Calculations on *RuOF4 → *RuOF3 + *F on Ru(0001) predosed with boron to 23.6 atoms nm⁻² (1.02 nm² cell) with r2SCAN+rVV10//rev-vdW-DF2 (remark: the same calculation in rev-vdW-DF2 missed its lab check on clean surfaces' barriers; the layer has a lower arrangement that the search missed; the search may have missed a lower arrangement of the layer; it binds differently on the clean surface) yield a change in transition-state energy from the clean surface, with both energies relative to the gas of 0.07 eV.

Calculations on the step RhF6* + B* → RhF5* + BF* on Rh(111) with a preadsorbed B coverage of 23.8 nm⁻² (1.01 nm² cell) with r2SCAN+rVV10//rev-vdW-DF2 (remark: the same calculation in rev-vdW-DF2 missed its lab check on clean surfaces' barriers; the layer has a lower arrangement that the search missed; the barrier may be too high, as the path starts above the reactants' lowest state; the surface itself rearranges; the layer rearranges into a lower form than its reference; only an estimate, as no saddle converged; the slab's lower magnetic state isn't used; further bonds break past the saddle) yield a change in transition-state energy from the clean surface, with both energies relative to the gas of -2.01 eV.